{"compound": "gas-phase dissociative electron attachment e⁻ + SnMe2(vinyl) → SnMe2 + C2H3⁻", "method": "r²SCAN-D4//ωB97X-D3(BJ)", "remark": "not checked against measurements", "0 K thermochemical limit for the reaction [eV]": 1.50}
{"compound": "Pca2₁ Hf0.5Zr0.5O2 with 3.12% Mg on cation sites, compensated by vacancies on 1.56% of O sites", "system": "(001) film, biaxial strain ε = -1%, one quasi-random cation arrangement in a Zr16Hf15MgO63 cell", "method": "r²SCAN+rVV10", "ECN of O": 3.4, "average first-shell bond length of O [Å]": 2.126}
{"compound": "4H-SiC", "system": "C_i, 4H polytype, charge 0, spin 1, about Cs symmetry, nucleus: Si with 4 C at 1.85 to 1.89 Å, 5.33 Å from the atom with the most spin, mean of 4 alike", "method": "PBEsol on HSE06 geometries", "spin-up minus spin-down electron count in the atom's Voronoi cell [electrons]": 0.016}
{"compound": "Cl-terminated Si(001)-(2×1)", "system": "reaction Ge2H6(g) + Cl* → GeH3* + GeH3Cl(g) (exchange with a surface group; the two bonds swap partners) at a surface Ge atom next to Si, 2.36 nm² supercell", "method": "r²SCAN+rVV10", "remark": "not checked against measurements; a lower path may exist", "activation barrier relative to the adsorbed state [eV]": 2.12, "apparent barrier referenced to separated reactants [eV]": 1.90, "activation energy of the reverse reaction starting from the adsorbed products [eV]": 2.10}
{"compound": "a 4-atom W cluster on monolayer 1T-PtSe2", "system": "lowest form found, unreacted with the surface", "method": "PBEsol", "remark": "the same calculation in r2SCAN+rVV10 missed its lab check; rests on an intact structure that is metastable against reacting with the surface", "E/atom above the bulk metal [eV]": 3.49, "cohesive energy per atom of the adsorbed cluster, including its bonding to the surface, vs. free atoms (positive = bound) [eV]": 5.66, "E_2 + E_2 − E_N (adsorbed clusters, N the total number of atoms) [eV]": 5.75}
{"compound": "NiO⁺ + O dissociation pathway of isolated NiO2⁺", "method": "ωB97M-V//ωB97X-D3(BJ)", "remark": "not checked against measurements; spin-contaminated", "0 K dissociation energy [eV]": 1.40}
{"compound": "wurtzite Al0.75Sc0.25N with 8.33% Hf on the cation sublattice and 8.33% C on the anion sublattice", "system": "σ = 0, Al32Sc12Hf4C4N44 SQS (one configuration), homogeneous P reversal, wurtzite → h-BN-like → inverted wurtzite", "method": "HSE06 on r²SCAN+rVV10 geometries", "theoretical band gap (at the transition state) [eV]": 2.27}
{"compound": "interstitial H2 molecule in 10:1:1 amorphous In-Ga-Zn oxide (ratio In:Ga:Zn)", "system": "averaged over sites adjacent to voids, E_F at the CBM, relative to H2 gas", "method": "r2SCAN", "remark": "a learned potential made the glass; not checked against measurements", "E_f(intact H2, q = 0) [eV]": 0.16}
{"compound": "wurtzite AlN doped with 16.7% Y on the cation sites", "system": "(0001) film, +2% biaxial strain, Al40Y8N48 SQS cell, homogeneous polarization switching via the h-BN-like structure", "method": "PBEsol", "remark": "not checked against measurements", "polarisation switching barrier [meV per formula unit]": 235.0, "E_reversed − E_initial (dopants fixed in place) [meV per formula unit]": 2.6}
{"compound": "Ni_Ta in TaSi2(10-12) (Si-terminated, site depth 1.2 Å)", "method": "rev-vdW-DF2", "height of the nickel atom over the uppermost atoms of the pristine surface [Å]": -1.58, "Ni off-centering distance [Å]": 0.42, "r(Ni–nearest Si) [Å]": 2.37, "r(Ni–nearest Ta) [Å]": 2.86, "QTAIM charge of Ni [e]": -0.35, "largest host-lattice atomic displacement u_max [Å]": 0.66}
{"compound": "amorphous ternary oxide containing indium and zinc in a mole ratio of 1 to 3", "system": "O atom (bonded to 4 Zn at 1.87 to 2.26 Å), no defects, quench #3", "method": "LAK on r²SCAN geometries", "remark": "such values missed their lab check; a learned potential made the glass", "C_Q(¹⁷O) [MHz]": 1.67}
{"compound": "silicon (100) surface (2×1) whose dimers each carry one hydrogen atom and one NH2 group, with all the groups on the same side of the row", "system": "Si atom (in ClH2Si; bonded to 2 H and Cl, and to N of the surface) of reacted SiH2Cl2 (split into ClH4NSi (with NH2 from the slab, with no bond to the surface) and Cl (on Si)), 0.85 nm⁻² coverage", "method": "PBEsol ΔSCF on r²SCAN+rVV10 geometries", "remark": "not checked against measurements; other products may be lower", "ΔBE(Si 2p3/2) vs. Si bonded to 2 H and 2 Cl in SiH2Cl2(g) [eV]": -2.70}
{"compound": "monoclinic Ga2O3", "system": "F_O–C_O, charge 0, spin 1/2, on the O site with 3 Ga at a mean 1.91 Å and the O site with 3 Ga at a mean 1.87 Å, about C1 symmetry, nucleus: O with 3 Ga at 1.80 to 1.98 Å, 2.89 Å from the atom with the most spin", "method": "r²SCAN on HSE06 geometries", "remark": "this charge is never the stable one; in a test radical the isotropic part was over 25% off the all-electron value", "a_iso(¹⁷O) [MHz]": -21.6, "¹⁷O anisotropic hfi parameter (A∥ − a)/2 [MHz]": -5.86}
{"compound": "RhSi", "space_group": "P2_13", "system": "isolated [100] nanowire with a diameter of 0.59 nm, made, 10 atoms/cell, cell formula Rh5Si5", "method": "r2SCAN", "remark": "this method missed its lab check on elements' work functions; partly reconstructed from the ideal cut", "Φ [eV]": 4.75}
{"compound": "gaseous InMe2(CH2Ph)", "system": "name: (benzyl)dimethylindium", "method": "ωB97X-D3(BJ)", "distance from the In centre to the nearest ligand C atom [Å]": 2.147, "longest In–C distance from the central atom to a ligand [Å]": 2.178, "minimum C-In-C angle [deg]": 117, "max. bond angle C-In-C [deg]": 126}
{"compound": "bare RuAl(110)", "system": "surface Al atom (bonded to 6 Ru and 4 Al, and to Cl of the adsorbate; 0.1 Å below the adsorbate-free surface's top heavy atom) beside reacted TaCl5 (split into Cl4Ta (on Al and Ru) and Cl (on Al and Ru)), coverage 1.00 per nm²", "method": "r²SCAN on r²SCAN+rVV10 geometries", "remark": "other products may be lower", "ground-state q_Bader(Al) [e]": 1.91, "Bader charge on core-ionised Al, counting the hole's positive charge [e]": 0.60}
{"compound": "interstitial H in amorphous In-Ga oxide (In:Ga = 1:5)", "system": "180-atom sample no. 2, Fermi level at the conduction band minimum, against ½H2", "method": "DD-PBE0", "remark": "a learned potential made the glass; the activation energy is too high, to judge by measurements", "formation energy of the most stable site plus percolation barrier for migration, charge +1 [eV]": 1.40}
{"compound": "amorphous ternary oxide containing gallium and zinc in a mole ratio of 1 to 1", "system": "Ga atom (neighbours O at 1.82, 1.83, 1.88 and 1.88 Å; nearest metal Ga at 3.01 Å; 4.22 Å from the defect) at an O vacancy (charge +1; the missing O was bonded to 2 Ga and 2 Zn; nearest metals Ga at 1.9 Å, Zn at 1.9 Å, Zn at 2.5 Å, Zn at 3.0 Å and Ga at 3.1 Å)", "method": "HSE06 on r²SCAN geometries", "remark": "a learned potential made the glass; this form is never the stable one in HSE06", "s-orbital spin population in the atom's PAW sphere [electrons]": 0.005, "p-electron spin moment of the atom within its PAW sphere [electrons]": 0.005, "n_d↑ − n_d↓ in the atom's PAW sphere [electrons]": 0.002}
{"compound": "Pd_5 cluster adsorbed on Mo(110)", "system": "lowest-energy non-flat-lying structure", "method": "r²SCAN+rVV10", "minimum Pd–Pd distance within the cluster [Å]": 2.60, "d_min to surface Mo [Å]": 2.49, "net atomic charge summed over the cluster, Bader method [e]": -1.95, "Hirshfeld-partitioned net spin moment on the supported cluster [μB]": 0.0, "cluster/support interaction energy with the isolated cluster kept at its adsorbed geometry (positive for attraction) [eV]": 13.72}
{"compound": "InAs", "space_group": "F-43m", "system": "coherent twin boundary with (111) as the twin plane, rotation twin, 2% biaxial tensile strain in the plane", "method": "PBEsol on r²SCAN geometries", "remark": "not checked against measurements", "fault energy per unit area [mJ/m²]": 19.2}
{"compound": "SrPtSb", "space_group": "P-6m2", "system": "r²SCAN geometry", "method": "r2SCAN", "remark": "without dispersion, so weakly bound layers or chains may lie too far apart", "⟨v_F⟩ [×10⁵ m/s]": 7.66}
{"compound": "(101) surface of α-cristobalite SiO2 with a single-silanol density of 4.9 nm⁻²", "system": "etch step (*O)3Si(OH) + H2O(g) + NH3(g) → (*O)2Si(OH)2 + *OH + NH3(g) (H2O breaking the Si-O back bond, with NH3 as the proton's relay), cell area 1.63 nm²", "method": "transition-state theory on r²SCAN+rVV10", "remark": "this method missed its lab check on barriers; the products lie above the transition state", "log10 of the rate constant in s⁻¹ for passage from the adsorbed state through the TS at 25 °C": -5.1, "log10 of the rate constant in s⁻¹ for passage from the adsorbed state through the TS at 250 °C": 1.9, "log10 of the rate constant in s⁻¹ for passage from the adsorbed state through the TS at 600 °C": 5.5}
{"compound": "gaseous RuH2F", "system": "name: fluorodihydridoruthenium", "method": "ωB97M-V without VV10//ωB97X-D3(BJ)", "remark": "not checked against measurements; a species has a lower, rearranged form", "average static electronic dipole polarizability [Å^3]": 5.75}
{"compound": "freestanding Hf0.5Zr0.5O2 membrane with (001) faces and 6 cation layers, derived from the monoclinic P21/c polymorph", "system": "Hf and Zr on alternating planes, each surface covered with 1 NH3 per 27 Å² cell", "method": "HSE06 on r²SCAN+rVV10 geometries", "remark": "not checked against measurements", "surface energy per unit area (mean of both faces, relative to the crystal and free NH3 at 0 K) [J m-2]": 0.80, "E_rel w.r.t. monoclinic P21/c bulk and NH3(g) at 0 K [meV per cation]": 221.7, "energy of the uncleaved crystal above the bulk monoclinic phase (space group P21/c) [meV per cation]": 0.1, "[E(slab + n NH3) − E(bare slab) − n E(NH3)]/n [eV]": -1.229}
{"compound": "B solute at the Σ5(210)[001] STGB in fcc Rh", "system": "one solute per 0.81 nm² of boundary area", "method": "r2SCAN", "remark": "only its sign was checked against measurements; the host has moments that may be an artifact", "Rice-Wang change in cleavage work per impurity atom (negative when embrittling), impurity at its minimum-energy site on either cleaved surface [eV]": 0.21, "change in the Griffith work of interfacial separation due to the solute (most stable site on either fracture surface) [J m-2]": 0.04}
{"compound": "slab model of the antipolar orthorhombic Pbca ZrO2 (100) surface (free-standing, 12 cation layers)", "system": "hkl relative to a 10.1 Å × 5.3 Å × 5.1 Å cell, unpassivated", "method": "r²SCAN+rVV10", "remark": "not checked against measurements", "avg. bond length (cation layer no. 1 from the surface, top/bottom avg.) [Å]": 2.088, "avg. bond length (cation layer no. 2 from the surface, top/bottom avg.) [Å]": 2.146, "avg. bond length (cation layer no. 3 from the surface, top/bottom avg.) [Å]": 2.153, "avg. bond length (cation layer no. 4 from the surface, top/bottom avg.) [Å]": 2.150, "avg. bond length (cation layer no. 5 from the surface, top/bottom avg.) [Å]": 2.150, "avg. bond length (cation layer no. 6 from the surface, top/bottom avg.) [Å]": 2.150}
{"compound": "the Σ99 (557)[1-10] symmetric tilt grain boundary in diamond-cubic C", "method": "r2SCAN", "remark": "not checked against measurements; a lower structure may exist", "ideal work of separation [J m-2]": 6.64}
{"compound": "the aqueous cleavage of the Si-O bond of Si(OH)3-OSn(OH)3 (a cluster model of a silicate of Sn) by acid hydrolysis with H3O⁺", "system": "3 further explicit waters, etchant at 1 mol/L, associative path", "method": "PBE0-D3(BJ)/SMD//B3LYP-D4", "remark": "this method missed its lab check; the metal has fewer neighbors than in many solids, so may react far more easily than its film; the metal may hold too few waters; forms with a further bridge, which can be much lower, were left out", "Gibbs free energy of activation ΔG‡ at 25 °C for the greatest climb from the reactants or any previously reached minimum [kJ mol⁻¹]": 64.0, "log10 of the reaction rate per bond in 1/s from the Eyring equation at 25 °C with 1 M etchant": 1.6}
{"compound": "O-deficient site (V_O) with added F close to the a-HfO2/a-In3GaZn2O8 interface", "system": "2.0 angstroms inside the HfO2 (amorphous) from interface 1", "method": "r2SCAN", "remark": "one site in one model; a lower structure may be missing; not checked against measurements", "binding energy of F relative to a free F atom (positive if bound), Fermi level at the VBM of amorphous In3GaZn2O8 [eV]": 3.45, "binding energy E_b referenced to an isolated F atom, positive for a bound state, for the Fermi level at the middle of the amorphous In3GaZn2O8 band gap [eV]": 4.04, "energy gain on capture of a free F atom (positive if bound), Fermi level at the a-In3GaZn2O8 conduction band minimum [eV]": 4.63}
{"compound": "bare TiN(100)", "system": "reaction H2 → H* + H* (with one H going to the surface's N), 1.16 nm² cell", "method": "optB88-vdW//r²SCAN+rVV10", "remark": "not checked against measurements", "energy of the adsorbed products relative to the separated reactants [eV]": 0.73}
{"compound": "exit-channel complex of the gas-phase NbBr5 + CH3 → NbBr4 + CH3Br abstraction", "system": "spin-1/2 state", "method": "ωB97X-D3(BJ)", "entropy relative to the separated reactants at 298 K and 1 bar [J/(mol K)]": -117.1, "net charge of the first reactant fragment from Hirshfeld population analysis [e]": -0.12, "net spin population (α − β) on the first reactant moiety": 0.99}
{"compound": "low-density a-InGaZnO4 (ρ = 4.75 g/cm³)", "system": "O atom (bonded to 2 In and 2 Ga; 3.16 Å from the defect) at interstitial H (charge -1; as H on metal; nearest metals Ga at 1.6 Å, In at 2.6 Å, Zn at 2.7 Å, In at 3.4 Å and Ga at 3.6 Å)", "method": "LAK on r²SCAN geometries", "remark": "such values missed their lab check; a learned potential made the glass; usually not the lowest form at this charge; the sign means little, as η is near 1", "C_Q(¹⁷O) [MHz]": 3.50}